1. BiSbTe3 [P2/m], two-dimensional structure, 2L: DFT-LDA computed electronic band gap 0.46 eV
2. HfZr2TiO8 [I-42m]: PBE0 computed electronic band gap 5.88 eV
3. CaC2-II [C2/c], (010) surface, 4.1 Å film: HSE06@PBE computed electronic band gap 4.83 eV
4. ordered W0.4Mo0.6 [C2/m]: DFT-LDA computed electronic band gap 0.00 eV